Calculated properties

Within r²SCAN-D4//ωB97X-D3(BJ), the gas-phase dissociative electron attachment e⁻ + LaCp2(SH) → LaCp2⁻ + SH (remark: not checked against measurements; a ground state's spin is unsure) is found to have a thermodynamic threshold energy at 0 K of 3.40 eV. Within r²SCAN+rVV10, the reaction In-O-H* + SiMe3(NMe2) → In-O-SiMe3* + HNMe2 (next cycle's ligand exchange; following O-H* + InMe3 → O-InMe2* + CH4 and then O-InMe2* + H2O → O-InMe(OH)* + CH4 and then O-InMe(OH)* + H2O → O-In(OH)2* + CH4; the grafted In is bonded to one O and one OH of the surface) on SiO2(101) (α-cristobalite, 4.9 single silanols/nm²) (lateral cell size 1.63 nm²) (remark: the saddle covers only a later part of the step; the starting surface has a lower form) is found to have a zero-point correction to the barrier height measured from the adsorbed reactants of 0.00 eV and a zero-point energy of the transition state relative to that of the isolated reactants of -0.01 eV. the reaction Al(Me-amd)(CH3)2* → Al(CH3)2* + Me-amd* on Al/Cu-terminated θ-CuAl2(101) (Me-amd: N,N'-dimethylacetamidinate) was studied in harmonic transition-state theory on RPBE//rev-vdW-DF2, where its lg(k_rev/s⁻¹) at 300 °C, site-normalised, unit coverages equals 9.4 and its log10 of the reactive sticking coefficient at 300 °C equals -10.1. A surface Ti atom (bonded to 5 O, and to N of the adsorbate; 0.8 Å below the adsorbate-free surface's top heavy atom) beside intact adsorbed N2O on clean (101) face of TiO2 in the anatase structure (at a coverage of 0.86/nm²) was studied in PBEsol ΔSCF on r²SCAN+rVV10 geometries (remark: less sure for a transition metal in a compound), where its Ti 2p3/2 relative binding energy (substrate line set to zero) equals -0.01 eV. Within HSE06 on r²SCAN+rVV10 geometries, Ba-substituted polar orthorhombic Hf0.5Zr0.5O2 with Ba on 3.12% of cation sites and 1.56% of the O sites vacant to compensate it ((111) film, in-plane biaxial strain 0%, a single quasi-random Zr16Hf15BaO63 configuration, best (lowest) unconstrained path found for reversing P in 32 f.u.) is found to have a theoretical band gap (at the transition state) of 5.4 eV. Within G0W0@ωB97X-D3(BJ)//ωB97X-D3(BJ), gaseous In(NMe2)3 (name: tris(dimethylamido)indium) is found to have a binding energy of occupied level 1, counted from the highest, with levels of like energy grouped of 7.7 eV. Within binary-encounter-Bethe (BEB) theory on G0W0 levels//ωB97X-D3(BJ), gaseous LuS (name: lutetium monosulfide) (remark: not checked against measurements) is found to have a maximum total EI cross section of 10.6 Å² and a peak position of the electron-impact ionization cross section of 56 eV. Within r²SCAN, an extra iridium atom in fluorosilicate glass (SiOF) with F content of 7% (in charge state 0, mean value across supercells) (remark: the glass is a bond-switching model) is found to have a Bader charge of iridium (Ir) at the saddle point of the diffusion hop of -0.05 e. Within DD-r²SCAN, the point defect Ti(La) in A-type La2O3 (net spin moment: 1 μB for charge 0, 0 μB for charge -1, metastable defect configuration for charge -1) (remark: a lower electronic state was found; such values missed their lab check) is found to have a vertical photoionisation energy for electron release from charge state -1 of 1.64 eV. Within LC-ωPBE-D3(BJ)/SMD//B3LYP-D4, the HfF3-NH2 + H3O⁺ acid hydrolysis reaction (aq, Hf–N cleavage, cluster model of oxidized Hf nitride surface) (3 extra explicit H2O, [etchant] = 1 M, hydrolysis pathway) (remark: this method missed its lab check; includes the metal's uptake of water; the metal may hold too few waters) is found to have a Gibbs energy change ΔG for forming the prereaction complex from the separated reactants at 25 °C of -159.9 kJ/mol, a ΔG(TS) relative to separated reactants (Hf–N bond breaking, H transfer, 25 °C) of -111.5 kJ/mol and a Gibbs free energy of the product complex relative to the separated reactants at 25 °C of -180.5 kJ/mol. the reaction of SiClI2CH3 with HI to form SiClI3 and CH4 in the gas phase was studied in transition-state theory with Eckart tunneling on PBE0-D3(BJ)//ωB97X-D3(BJ) (remark: the same calculation in ωB97M-V missed its lab check on rates), where its log10(k_∞/cm³ molecule⁻¹ s⁻¹) at 100 °C equals -41.3, its log10(k_∞/cm³ molecule⁻¹ s⁻¹) at 200 °C equals -35.6, its log10(k_∞/cm³ molecule⁻¹ s⁻¹) at 300 °C equals -31.9 and its log10(k_∞/cm³ molecule⁻¹ s⁻¹) at 400 °C equals -29.2. Within r²SCAN on HSE06 geometries, As on N's site next to Ca on Ga's site in wurtzite GaN in P63mc (charge 0, spin 1/2, about C3v symmetry, nucleus: Ga with 4 N at 1.94 to 1.95 Å, 4.52 Å from the atom with the most spin, mean of 6 alike) is found to have a ⁶⁹Ga quadrupole coupling constant of 3.24 MHz and a net unpaired spin inside the atomic Voronoi polyhedron of 0.002 electrons.